DFT results

amorphous Ga-Zn oxide (Ga:Zn = 1:1), O atom (of those within 4 Å) whose 1s level changes most at an O vacancy holding one H (charge +1) by HSE06 ΔSCF on r2SCAN geometries (remark: not checked against measurements; a learned potential made the glass; without the cell's charged background, about 0.2 eV higher per unit of positive charge; some sites include a lasting rearrangement of the glass) → mean O 1s core-level binding-energy shift over 24 sites (relative to the O mean in the defect-free film) 0.31 eV, O 1s core-level shift (CLS) from the mean O 1s BE of the defect-free film, minimum across 24 sites -0.57 eV, Eb(O 1s, highest of 24 sites) − Eb(O 1s, defect-free film mean) 0.93 eV, O 1s XPS binding energy shift from the oxygen average of the defect-free film, mean of the 9 sites coordinated to 2 Ga and 1 Zn 0.30 eV, O 1s XPS binding energy shift from the oxygen average of the defect-free film, mean of the 6 sites coordinated to 2 Ga and 2 Zn 0.44 eV, site-averaged O 1s CLS in 3-fold gallium coordination (4 sites, site BE minus mean O BE in the defect-free film) 0.55 eV
hydroxylated monoclinic ZrO2(-111), with 4.5 bridging OH per nm², O atom (in C3H9NOZr; bonded to H and Zr, and to Zr of the surface) of the adsorbed product of the step (O)2Zr(NEtMe)2* + H2O → (O)2Zr(NEtMe)(OH)* + HNEtMe (earlier: Zr(NEtMe)4 binds at O-H and loses NEtMe as HNEtMe, then the grafted group loses NEtMe as HNEtMe to another O-H), coverage 0.75 per nm² by PBEsol ΔSCF on r2SCAN+rVV10 geometries (remark: not checked against measurements; the product may have lower forms) → shift in O 1s core ionisation energy relative to oxygen attached to 2 H in H₂O gas -3.91 eV
non-crystalline HfO₂ layer over a non-crystalline Al₂O₃ underlayer, O atom (bonded to 4 Al at 1.84 to 1.90 Å; 4.4 Å from the defect's centre; 3.5 Å into the amorphous Al2O3 from the interface) at an O vacancy (charge +2; 5.1 Å into the amorphous Al2O3 from the interface) in a stack by HSE06 ΔSCF (remark: atoms' shifts narrowly missed their lab check; one small model of the interface; includes a wider rearrangement of the stack) → O 1s binding energy shift with respect to the same atom without the defect 2.13 eV
non-crystalline Al₂O₃ layer over a non-crystalline In₃GaZn₂O₈ underlayer, O atom (bonded to 1 H at 1.00 Å, 2 In at 2.18 to 2.30 Å and 1 Al at 2.23 Å; bonded to the added H and Al; 6.7 Å into the amorphous In3GaZn2O8 from the interface) at Al on In's site with added H (charge +1; 6.9 Å into the amorphous In3GaZn2O8 from the interface) in a stack by PBEsol ΔSCF on HSE06 geometries (remark: atoms' shifts narrowly missed their lab check; one small model of the interface) → O 1s binding energy shift with respect to the same atom without the defect 1.67 eV, initial-state contribution to the O 1s core-level shift relative to the same atom without the defect 1.06 eV, final-state term of ΔEB(O 1s) relative to the same atom in the defect-free model 0.61 eV
clean wz-ZnO(101̄0) surface, O atom (in C5H7O2; bonded to C, and to Zn of the surface; one of 2 alike) of reacted acetylacetone (enol) (split into C5H7O2 (on Zn) and H (on O)), surface concentration Γ = 0.75 nm⁻² by HSE06 ΔSCF on r2SCAN+rVV10 geometries (remark: not checked against measurements; other products may be lower) → shift in oxygen 1s binding energy from that of oxygen bonded to carbon in acetylacetone vapor -0.34 eV
layer of (100)-oriented o-Hf₀.₅Zr₀.₅O₂ with an amorphous Al₂O₃ underlayer, O atom (bonded to 2 Al at 1.85 to 1.94 Å, 1 Hf at 2.32 Å and 1 Zr at 2.34 Å; 2.4 Å from the defect's centre; 0.3 Å into the amorphous Al2O3 from the interface) at an O vacancy (charge -1; spin moment 1 μB; at the interface) in a stack by PBEsol ΔSCF on HSE06 geometries (remark: atoms' shifts narrowly missed their lab check; one small model of the interface; the alloy is an ordered stand-in; the mean of any spin-split line; includes this model's interface dipole) → O 1s core-level shift from the average line within undefected orthorhombic-phase Hf₀.₅Zr₀.₅O₂ 0.08 eV
m-HfO₂(010) sandwiched by Pt(111) electrodes, O atom (bonded to 3 Hf at 2.02 to 2.22 Å; 2.6 Å from the defect's centre; 3.7 Å into the monoclinic HfO2(010) from the electrode's outer plane) at interstitial O (1.9 Å into the monoclinic HfO2(010) from the electrode's outer plane) in a stack by LAK ΔSCF on r2SCAN geometries (remark: atoms' shifts narrowly missed their lab check; one small model of the interface; the shift's zero is unsure by a few tenths of an eV) → O 1s core-level shift relative to the mean binding energy 3 to 5.5 Å from the metal in defect-free monoclinic HfO₂(010) -0.56 eV
amorphous indium gallium zinc oxide with an atomic ratio of In:Ga:Zn = 2:1:1, O atom (neighbours Zn at 1.93 Å (which has 4 O), In at 2.09 Å (6 O), In at 2.13 Å (5 O); 2.51 Å from the defect) at an O vacancy with one H 2.6 Å away (charge -1; as H on metal; the missing O was bonded to 2 In and 2 Zn; the metals nearest to the vacant site are Zn at 1.6 Å, In at 1.9 Å, In at 2.1 Å, Zn at 2.5 Å and Zn at 3.5 Å) by HSE06 ΔSCF on r2SCAN geometries (remark: not checked against measurements; a learned potential made the glass; metals trap two of the electrons, and in HSE06 such forms are almost never as stable as charge +1; without the cell's charged background, about 0.2 eV higher per unit of positive charge) → ΔBE(O 1s) relative to the O mean in the defect-free film -0.67 eV
amorphous indium gallium zinc oxide with an atomic ratio of In:Ga:Zn = 3:2:1, O atom (neighbours Ga at 1.82 Å (which has 4 O), Ga at 1.89 Å (4 O), In at 2.08 Å (5 O); 3.35 Å from the defect) at an O vacancy holding one H (charge +1; as H on metal; the missing O was bonded to 1 In and 2 Ga; nearest metals Ga at 1.7 Å, Ga at 2.1 Å, In at 2.5 Å, Ga at 3.0 Å and Zn at 3.6 Å) by r2SCAN ΔSCF (remark: not checked against measurements; a learned potential made the glass; without the cell's charged background, about 0.2 eV higher per unit of positive charge) → ΔBE(O 1s) relative to the O mean in the defect-free film 0.19 eV
monolayer WS₂ capped with amorphous HfO₂, O atom (bonded to 3 Hf at 2.04 to 2.51 Å; 1.9 Å from the defect's centre; 2.8 Å into the amorphous HfO2 from the interface) at an O vacancy (charge +2; 2.1 Å into the amorphous HfO2 from the interface) in a stack by PBEsol ΔSCF on HSE06+D3(BJ) geometries (remark: atoms' shifts narrowly missed their lab check; one small model of the interface; includes a wider rearrangement of the stack) → oxygen 1s binding energy minus its average over the interior of the amorphous HfO₂ lacking the defect 0.37 eV, oxygen 1s chemical shift excluding final-state screening, referred to the average photoemission line inside the amorphous HfO₂ film without the defect 0.51 eV, O 1s CLS, screening part (ref. mean line inside defect-free a-HfO₂) -0.14 eV
hydroxyl-covered hexagonal La₂O₃(0001) bearing 10.0 OH groups per square nanometer, surface O atom (bonded to H and 2 La, and to Zr of the adsorbate; 0.2 Å above the adsorbate-free surface's top heavy atom) beside the adsorbed product of the step O-Zr(NEtMe)3* + H2O → O-Zr(NEtMe)2(OH)* + HNEtMe (earlier: Zr(NEtMe)4 binds at O-H and loses NEtMe as HNEtMe), surface concentration Γ = 0.83 nm⁻² by HSE06 ΔSCF on r2SCAN+rVV10 geometries (remark: its lab check passed, but had no case like this; one of several forms of this termination; the surface is metastable, as it has a lower form; the substrate's O line converged slowly; the product may have lower forms; a little less sure, as it converged slowly) → EB(O 1s) − EB(substrate O 1s) 2.93 eV
amorphous indium gallium zinc oxide with an atomic ratio of In:Ga:Zn = 1:1:2, O atom (neighbours Ga at 1.87 Å (which has 4 O), Zn at 2.00 Å (4 O), In at 2.04 Å (4 O); 2.48 Å from the defect) at an O vacancy (charge +2; the missing O was bonded to 1 In, 1 Ga and 1 Zn; nearest metals In at 2.2 Å, Ga at 2.3 Å, Zn at 2.4 Å, Zn at 3.2 Å and Zn at 3.3 Å) by LAK ΔSCF on r2SCAN geometries (remark: not checked against measurements; a learned potential made the glass; without the cell's charged background, about 0.2 eV higher per unit of positive charge) → ΔBE(O 1s) relative to the O mean in the defect-free film 0.39 eV
α-BeO, (B_{Be} + B_{Be}) complex, charge -2, atom: O with 1 B at 1.40 Å and 2 Be at 1.54 to 1.58 Å, 1.4 Å from the defect by PBEsol ΔSCF on r2SCAN geometries (remark: such values missed their lab check) → ΔEB(O 1s) relative to the perfect crystal -2.04 eV
a-InZnO (In:Zn = 2:1), O atom (neighbours Zn at 1.97 Å (which has 4 O), Zn at 1.98 Å (4 O), In at 2.06 Å (4 O), In at 2.35 Å (6 O)), quenched structure 5, no defects by LAK ΔSCF on r2SCAN geometries (remark: not checked against measurements; a learned potential made the glass) → ΔBE(O 1s) relative to the O mean in the defect-free film 0.26 eV
(110)Si/SiO₂ structure, O atom (bonded to 2 Si at 1.61 to 1.62 Å with an angle of 165°; 2.4 Å from the defect's centre; 3.0 Å into the amorphous SiO2 from the interface) at an O vacancy (charge 0; 0.9 Å into the amorphous SiO2 from the interface) in a stack by HSE06 ΔSCF (remark: atoms' shifts narrowly missed their lab check; one small model of the interface) → O 1s binding energy shift with respect to the same atom without the defect -0.27 eV
monoclinic HfO2(001) between Ti3AlC(001) electrodes, O atom (bonded to 4 Hf at 2.11 to 2.37 Å; 3.7 Å from the defect's centre; 4.3 Å into the monoclinic HfO2(001) from the electrode's outer plane) at H on O's site (1.6 Å into the monoclinic HfO2(001) from the electrode's outer plane) in a stack by LAK ΔSCF on r2SCAN geometries (remark: atoms' shifts narrowly missed their lab check; one small model of the interface; the stack's own moments are left out) → O 1s binding energy shift with respect to the same atom without the defect -0.38 eV
α-cristobalite SiO2(101) with 4.9 single silanols per nm², O atom (in ClOV; bonded to V; accepting an H bond from O) of the adsorbed product of the step O-VOCl2* + H → O-VOCl* + HCl (earlier: VOCl3 binds at O-H and loses Cl as HCl), coverage 0.61 per nm² by PBEsol ΔSCF on r2SCAN+rVV10 geometries (remark: not checked against measurements; the product may have lower forms) → O 1s binding energy minus that of O bonded to V in gaseous VOCl₃ -1.63 eV
amorphous indium gallium zinc oxide with an atomic ratio of In:Ga:Zn = 10:1:1, O atom (of a hydroxyl; neighbours Zn at 2.14 Å (which has 4 O), In at 2.24 Å (6 O), In at 2.38 Å (6 O); H at 0.988 Å; 0.99 Å from the defect) at interstitial H (charge -1; as a hydroxyl; nearest metals In at 2.6 Å, In at 2.6 Å, In at 2.8 Å, In at 2.9 Å and Zn at 2.9 Å) by r2SCAN ΔSCF (remark: a learned potential made the glass; metals trap two of the electrons, and in HSE06 such forms are almost never as stable as charge +1; includes a lasting rearrangement of the glass; without the cell's charged background, about 0.2 eV higher per unit of positive charge) → ΔBE(O 1s) relative to the O mean in the defect-free film 1.14 eV
a-InGaO (In:Ga = 1:5), O atom (neighbours Ga at 1.81 Å (which has 4 O), In at 2.18 Å (6 O), In at 2.32 Å (5 O); 3.13 Å from the defect) at an O vacancy holding one H (charge -1; as H on metal; the missing O was bonded to 1 In and 2 Ga; nearest metals Ga at 1.7 Å, In at 1.9 Å, Ga at 2.1 Å, Ga at 3.1 Å and Ga at 3.6 Å) by LAK ΔSCF on r2SCAN geometries (remark: not checked against measurements; a learned potential made the glass; metals trap two of the electrons, and in HSE06 such forms are almost never as stable as charge +1; without the cell's charged background, about 0.2 eV higher per unit of positive charge) → ΔBE(O 1s) relative to the O mean in the defect-free film -0.94 eV
amorphous SiO2 on amorphous InGaZnO4, O atom (bonded to 1 H at 1.03 Å and 2 Si at 1.72 to 1.74 Å; bonded to the added H; 3.4 Å into the amorphous SiO2 from the interface) at interstitial H (charge +1; 4.1 Å into the amorphous SiO2 from the interface) in a stack by HSE06 ΔSCF (remark: atoms' shifts narrowly missed their lab check; one small model of the interface) → O 1s binding energy shift with respect to the same atom without the defect 3.19 eV
amorphous In-Ga-Zn oxide (In:Ga:Zn = 2:1:3), O atom (of a hydroxyl; neighbours Ga at 1.88 Å (which has 3 O), Ga at 1.96 Å (5 O); H at 0.987 Å; 0.99 Å from the defect) at interstitial H (charge -1; as a hydroxyl; nearest metals Zn at 2.4 Å, Ga at 2.5 Å, Ga at 2.5 Å, Ga at 2.6 Å and Zn at 3.3 Å) by r2SCAN ΔSCF (remark: a learned potential made the glass; metals trap two of the electrons, and in HSE06 such forms are almost never as stable as charge +1; includes a lasting rearrangement of the glass; without the cell's charged background, about 0.2 eV higher per unit of positive charge) → ΔBE(O 1s) relative to the O mean in the defect-free film 0.71 eV
(001)Si/HfO₂ structure, O atom (bonded to 4 Hf at 2.09 to 2.26 Å; 2.5 Å from the defect's centre; 3.9 Å into the amorphous HfO2 from the interface) at an O vacancy (charge 0; 5.3 Å into the amorphous HfO2 from the interface) in a stack by PBEsol ΔSCF on HSE06 geometries (remark: atoms' shifts narrowly missed their lab check; one small model of the interface) → O 1s binding energy shift with respect to the same atom without the defect 0.08 eV, initial-state contribution to the O 1s core-level shift relative to the same atom without the defect 0.21 eV, final-state term of ΔEB(O 1s) relative to the same atom in the defect-free model -0.13 eV
HfO₂ on (0001) GaN, O atom (bonded to 2 Hf at 1.90 to 1.94 Å with an angle of 142°; 0.8 Å from the defect's centre; 2.4 Å into the amorphous HfO2 from the interface at the Ga face (0001) of GaN) at an O vacancy (charge 0; 2.5 Å into the amorphous HfO2 from the interface at the Ga face (0001) of GaN) in a stack by PBEsol ΔSCF on HSE06 geometries (remark: atoms' shifts narrowly missed their lab check; one small model of the interface; atoms move off their sites) → oxygen 1s binding energy minus its average over the interior of the amorphous HfO₂ lacking the defect -0.79 eV, oxygen 1s chemical shift excluding final-state screening, referred to the average photoemission line inside the amorphous HfO₂ film without the defect -0.67 eV, O 1s CLS, screening part (ref. mean line inside defect-free a-HfO₂) -0.12 eV
HfO₂/SiO₂/Si(001), O atom (bonded to 1 Si at 1.56 Å and 1 Hf at 2.01 Å with an angle of 126°; 5.9 Å from the defect's centre; 0.1 Å into the amorphous HfO2 from the SiO2/HfO2 interface nearest the channel's upper face) at an O vacancy (charge 0; 0.9 Å into the amorphous SiO2 from the SiO2/HfO2 interface nearest the channel's upper face) in a stack by PBEsol ΔSCF on HSE06 geometries (remark: atoms' shifts narrowly missed their lab check; one small model of the interface; includes a wider rearrangement of the stack; its carriers may lie in a trap of the stack's own; atoms move off their sites; a lower structure may be missing) → O 1s binding energy shift with respect to the same atom without the defect 0.05 eV, initial-state contribution to the O 1s core-level shift relative to the same atom without the defect 0.05 eV, final-state term of ΔEB(O 1s) relative to the same atom in the defect-free model 0.00 eV
amorphous indium gallium zinc oxide with an atomic ratio of In:Ga:Zn = 4:1:1, O atom (neighbours In at 2.07 Å (which has 5 O), In at 2.14 Å (4 O), In at 2.20 Å (6 O); 2.36 Å from the defect) at an O vacancy (charge +2; the missing O was bonded to 4 In; nearest metals In at 2.2 Å, In at 2.5 Å, In at 2.5 Å, In at 2.6 Å and In at 3.1 Å) by LAK ΔSCF on r2SCAN geometries (remark: not checked against measurements; a learned potential made the glass; without the cell's charged background, about 0.2 eV higher per unit of positive charge) → ΔBE(O 1s) relative to the O mean in the defect-free film 0.56 eV
pristine AlN (101̄0) facet, O atom (in C12H10Co2O6; bonded to C, and to Al of the surface; O-C 1.19 Å, O-surface Al 2.02 Å) of reacted dicobalt hexacarbonyl tert-butylacetylene (rearranged), surface concentration Γ = 0.59 nm⁻² by r2SCAN ΔSCF on r2SCAN+rVV10 geometries (remark: not checked against measurements; other products may be lower; less sure, as electrons probably drifted into a level that the hole pulls down) → core-level O 1s binding-energy shift (relative to O bonded to C in gaseous CCTBA) -0.79 eV, final-state (screening) part of the O 1s shift (relative to O bonded to C in gaseous CCTBA) -1.37 eV
amorphous indium gallium zinc oxide with an atomic ratio of In:Ga:Zn = 1:3:2, O atom (of a hydroxyl; neighbours Ga at 2.05 Å (which has 3 O), Zn at 2.11 Å (4 O), In at 2.34 Å (6 O); H at 0.983 Å; 0.98 Å from the defect) at interstitial H (charge -1; as a hydroxyl; nearest metals Ga at 2.3 Å, Zn at 2.4 Å, Zn at 2.7 Å, In at 2.8 Å and Ga at 2.8 Å) by HSE06 ΔSCF on r2SCAN geometries (remark: a learned potential made the glass; metals trap two of the electrons, and in HSE06 such forms are almost never as stable as charge +1; includes a lasting rearrangement of the glass; without the cell's charged background, about 0.2 eV higher per unit of positive charge) → ΔBE(O 1s) relative to the O mean in the defect-free film 1.40 eV
non-crystalline HfO₂ layer over a non-crystalline InGaZn₄O₇ underlayer, O atom (bonded to 3 Hf at 1.95 to 2.24 Å; 5.6 Å into the amorphous HfO2 from the interface) in a stack by r2SCAN ΔSCF on HSE06 geometries (remark: atoms' shifts narrowly missed their lab check; one small model of the interface) → O 1s binding energy shift relative to the average inside the amorphous HfO₂ 0.35 eV
a-InGaO (In:Ga = 3:1), O atom (neighbours In at 2.11 Å (which has 6 O), In at 2.11 Å (6 O), In at 2.18 Å (6 O), In at 2.50 Å (5 O); 2.36 Å from the defect) at interstitial H (charge -1; as H on metal; nearest metals In at 1.8 Å, In at 2.3 Å, Ga at 2.4 Å, Ga at 2.6 Å and Ga at 2.9 Å) by LAK ΔSCF on r2SCAN geometries (remark: not checked against measurements; a learned potential made the glass; it may ionize in a larger cell; usually not the lowest form at this charge; without the cell's charged background, about 0.2 eV higher per unit of positive charge) → ΔBE(O 1s) relative to the O mean in the defect-free film -1.06 eV
Al2O3 on 4H-SiC(0001), O atom (bonded to 3 Al at 1.78 to 1.89 Å; 3.2 Å from the defect's centre; 2.8 Å into the amorphous Al2O3 from the interface at the Si face (0001) of 4H-SiC) at an O vacancy (charge 0; 2.9 Å into the amorphous Al2O3 from the interface at the Si face (0001) of 4H-SiC) in a stack by PBEsol ΔSCF on HSE06 geometries (remark: atoms' shifts narrowly missed their lab check; one small model of the interface) → oxygen 1s binding energy minus its average over the interior of the amorphous Al₂O₃ lacking the defect -0.81 eV, oxygen 1s chemical shift excluding final-state screening, referred to the average photoemission line inside the amorphous Al₂O₃ film without the defect -0.61 eV, O 1s CLS, screening part (ref. mean line inside defect-free a-Al₂O₃) -0.20 eV
a-GaZnO (Ga:Zn = 2:1), O atom (of a hydroxyl; neighbours Ga at 1.93 Å (which has 5 O), Ga at 2.09 Å (4 O); H at 0.973 Å; 0.97 Å from the defect) at interstitial H (charge -1; as a hydroxyl; nearest metals Ga at 2.4 Å, Ga at 2.5 Å, Ga at 2.6 Å, Ga at 2.8 Å and Zn at 3.0 Å) by HSE06 ΔSCF on r2SCAN geometries (remark: a learned potential made the glass; metals trap two of the electrons; includes a lasting rearrangement of the glass; without the cell's charged background, about 0.2 eV higher per unit of positive charge) → ΔBE(O 1s) relative to the O mean in the defect-free film 0.35 eV
Si(100)-(2×1) with two H atoms per dimer, one at each end, O atom (in C5H6F3O2; bonded to H and C; donating an H bond to O) of reacted trifluoroacetylacetone (enol) (turned into C5H6F3O2 (with H from the slab, on Si)), surface concentration Γ = 0.85 nm⁻² by PBEsol ΔSCF on r2SCAN+rVV10 geometries (remark: not checked against measurements; other products may be lower) → core-level O 1s binding-energy shift (relative to O bonded to H and C in gaseous Htfac) -2.00 eV